When MgBi2O4 in C2/m is calculated with SevenNet-0+D3(BJ) (machine-learned potential), the formation energy per atom is -1.7 eV atom⁻¹.
We ran MACE-MPA-0 (machine-learned potential) on ordered Ru8Si0.5Ge0.5 in C2/m and found that its V/N is 14 A^3/atom.
When a (010)-oriented CsTlTeSe2 surface in C2/m (8.1 Å thick layer) is calculated with DFT-HSE06, the calculated min. direct gap is 0.633 eV.
When the (010) surface of PbSnS3 in Pnma (3.9 Å film) is calculated with optPBE-vdW, the calculated min. direct gap is 2.350 eV. Measurements on bulk PbSnS3 (orthorhombic, Pnma) find a band gap of 1.05 eV.
We ran BLYP on V3Sn5Ge in C2 (remark: doubtful: it includes the strain energy of another functional's geometry) and found that its ΔH_mix relative to VGe2 (P6222) and VSn2 (P6222) is 20.64 meV atom⁻¹.
When a neutral Ti vacancy defect (VTi) (site 2 of 2) in NbTi2Mo2S10 in Cm (30-site supercell) is calculated with r2SCAN+D3(BJ) (remark: doubtful: the cell, or its vacuum, may be too small for this result), the electronic density of states near the Fermi level (within about 0.4 eV) is 0.386 states/eV per atom.
When Cd-site Sb (SbCd) (site 2 of 2) in Cd2HgZn3Se6 in P3m1 (12.5% Sb-doped) is calculated with DFT-HSE06 (remark: doubtful), the total magnetic moment per cell is 0.500 μ_B and the maximum local spin moment is 0.217 μ_B.
We ran DFT-r2SCAN on B substituting for N (site 1 of 2) in Ti2NbMo3N6 in R3 (1 in 24) and found that its electronic density of states near the Fermi level (within about 0.4 eV) is 0.329 states/eV per atom.
We ran HISS on Hf2GaC in R-3m and found that its electronic density of states near the Fermi level (within about 0.4 eV) is 0.223 states/eV per atom.
When the (100) surface of Pb2SeTe in Pmmn (4.4 Å film) is calculated with PET-OMat-S (machine-learned potential), the surface energy γ is 0.2 J/m2.
When the neutral H interstitial (H_i) in HfTaSnSe6 in Cm (27-site supercell) is calculated with BEEF-vdW, the electronic density of states near the Fermi level (within about 0.4 eV) is 0.236 states/eV per atom.
When In-site Mo (MoIn) (6-fold site) in In3Se4 in R-3m (substituted fraction x = 1/12) is calculated with DFT-r2SCAN (remark: doubtful: it includes the strain energy of another functional's geometry), the substitutional energy is 1.2 eV.
When Y3ScAl4 in Im-3m is calculated with DFT-HSE06, the calculated bandgap energy is 0.0 eV.
When the (100) surface of Hf5N4 in I4/m (7.1 Å film) is calculated with BEEF-vdW, the work function Φ is 3.1 eV.
When a neutral In-on-Y antisite in Y3PdAuAgIn3 in P3 (27-atom cell, from the pure elements) is calculated with DFT-r2SCAN, the energy of formation is 1.9 eV.
We ran r2SCAN+D3(BJ) on an isolated sheet of copper sulfate (CuSO4) in P21/m (3 ML) (remark: not the ground state) and found that its cleavage energy E_cl is 0.3 J/m2.